Calculated properties

r2SCAN+U gives Sr3ScCrO6 (R-3c) a band gap pressure coefficient of -8.6 meV/GPa, a calculated dE_g/d ln V of 1.04 eV, a calculated V(∂E$_{g}$^dir/∂V) of 0.96 eV, a volume dependence of the magnetic moment, ∂ln m/∂ln V of 0.12 and a B of 122 GPa.

r2SCAN+rVV10 gives La6Bi2As3Te (C2/m) a shear modulus μ of 37.3 GPa, a Young's modulus E of 93.6 GPa, a negative ratio of transverse to axial strain of 0.26, a crystal density of 6.88 g/cm³, a B of 63.8 GPa and a universal elastic anisotropy index of 1.3.

r2SCAN+rVV10 gives C$_{22}$H$_{24}$CuN$_{4}$O$_{4}$ (P$\bar{1}$, triclinic) an opposite-spin valence band edge below the VBM of 0.48 eV and an E$_{CBM}$(opposite spin) − E$_{CBM}$ of 1.41 eV.

DFT-r2SCAN predicts that CaLa2Pd2 (P4/mbm) has an unscreened free-carrier plasma energy ħω_p of 3.11 eV, a lowest bulk plasmon energy of 10.11 eV, a localised surface plasmon Q factor (−ε$_{1}$/ε$_{2}$) for 633 nm light of 0.17, a percentage of solar radiation absorbed by an opaque slab of 43 %, a daylight transmittance of a 10 nm film of 32 % and a width of the photon-energy range with hyperbolic dispersion of 0.00 eV.

DFT-r2SCAN gives CaBe$_{13}$ (Fm$\bar{3}$c, cubic) an elastic constant C$_{11}$ of 293 GPa, an elastic constant C$_{12}$ of 3.4 GPa and an elastic constant C$_{44}$ of 116 GPa.

DFT-r2SCAN predicts that Ti$_{3}$NbZn$_{4}$ (Pmmm, orthorhombic) has a ρλ figure of merit along the worst transport axis of 44.9 ×10⁻¹⁶ Ω m².

r2SCAN+rVV10 predicts that Pb$_{2}$MgO$_{2}$Cl$_{2}$ (C2/m, monoclinic) has a mean Bader atomic volume of lead of 24.3 Å^3, a mean Bader atomic volume of magnesium of 5.2 Å^3, a mean Bader atomic volume of oxygen of 14.0 Å^3 and a mean Bader atomic volume of chlorine of 29.3 Å^3.

DFT-r2SCAN predicts that CaPdCuAl (R3m, rhombohedral) has a width of the photon-energy range with hyperbolic dispersion of 0.00 eV and an average interband ε₂ between 800 and 2500 nm of 12.

DFT-HSE06 predicts that KNaCrO4 (P3m1) has a calculated lowest direct bandgap of 4.50 eV and a calculated band gap including spin-orbit coupling of 4.45 eV.

r2SCAN+rVV10 predicts that La$_{6}$As$_{2}$P$_{3}$Se (C2/m, monoclinic) has a mean Bader atomic volume of lanthanum of 22.7 Å^3, a mean Bader atomic volume of arsenic of 35.2 Å^3, a mean Bader atomic volume of phosphorus of 33.0 Å^3 and a mean Bader atomic volume of selenium of 33.7 Å^3.

GW (G₀W₀@r2SCAN) gives AgHg$_{2}$GaS$_{4}$ (I$\bar{4}$2m, tetragonal) a Z(VBM) of 0.73 and a CBM quasiparticle weight Z of 0.77.

DFT-r2SCAN predicts that MnAgAuZn (F$\bar{4}$3m, cubic) has an ε$_{2}$^inter(0.5 eV) of 66, an ε$_{2}$^inter(0.75 eV) of 19, an ε$_{2}$^inter(1 eV) of 17, an ε$_{2}$^inter(1.25 eV) of 21, an ε$_{2}$^inter(1.5 eV) of 8.0 and an ε$_{2}$^inter(2 eV) of 4.0.

DFT-r2SCAN gives Sr3Cu9Si2 (Immm) a ρλ figure of merit along the worst transport axis of 42.3 ×10⁻¹⁶ Ω m².

DFT-r2SCAN predicts that Sc$_{6}$AsP$_{5}$ (C2/m, monoclinic) has an unscreened free-carrier plasma energy ħω_p of 2.69 eV, a lowest bulk plasmon energy of 0.64 eV, a width of the transparent window on the high-energy side of the plasmon of 0.25 eV, a percentage of solar radiation absorbed by an opaque slab of 58 %, a daylight transmittance of a 10 nm film of 32 % and a width of the photon-energy range with hyperbolic dispersion of 0.00 eV.

r2SCAN+rVV10 gives YRhBi$_{2}$ (P4/nmm, tetragonal) a crystal density of 10.4 g/cm³.

r2SCAN+U predicts that Ti$_{2}$TaO$_{6}$ (C2/m, monoclinic) has a net magnetic moment μ of 0.00 μ_B/atom.